β-Ga$_2$O$_3$, nickel incorporated on the gallium sublattice (Ni$_{Ga}$), on the Ga site with 6 O neighbours at a mean 2.00 Å, net spin 1 μB at charge 0 and 2 μB at charge -1 by HSE06 (remark: a lower electronic state was found; such values missed their lab check) → PL band width W(0 K) for electron capture by the 0 state 0.61 eV
formation of cyclo[C(CH$_2$CH$_2$)CHCHCHCH]* and OH* from adsorbed ethylcyclopentadienyl and O* on Ru(10$\bar{1}$1) by harmonic transition-state theory on optB88-vdW//rev-vdW-DF2 (remark: the same calculation in rev-vdW-DF2 missed its lab check on barriers) → log10 k$_{fwd}$ (s⁻¹ per site, unit coverages) at 200 °C -2.2, log10 k$_{fwd}$ (s⁻¹ per site, unit coverages) at 300 °C 0.4, log10 k$_{fwd}$ (s⁻¹ per site, unit coverages) at 400 °C 2.2, log10 of the site-normalized backward rate constant in s⁻¹ at unit coverages, 300 °C 3.3
Ga-doped wurtzite AlN with Ga on 50% of cation sites, stress-free, one quasi-random Al24Ga24N48 cell, lowest unconstrained path found for polarization reversal in 48 formula units by LDA (remark: not checked against measurements) → switching barrier E$_b$ 108.4 meV per formula unit
NiSi$_2$, (021) face, fluorite structure, unreconstructed, terrace ending in a whole Si-Ni-Si layer, vicinal to (111), second lowest-energy edge termination in PBEsol at midway chemical potentials, whose least coordinated atom is Ni with 4 neighbours, with 1 fewer Si atom per period than the crystal and its terraces would have by r2SCAN+rVV10 on rescaled PBEsol geometries (remark: not checked against measurements) → surface formation energy (chemical potentials midway between the pure elements' limits) 1.66 J m⁻²